Calculations on Li4Ni2OF7 (Cm) with r2SCAN+U yield a first-neighbor distance r(Li–F) of 1.88 Å and a first-neighbor distance r(Ni–O) of 1.89 Å. With DFT-r2SCAN, we obtain for Ca6As2NS (P21/c) an occupation n_3p per S atom of 5.4 and a barycentre of the filled part of the S 3p band referenced to the Fermi energy of -4.65 eV.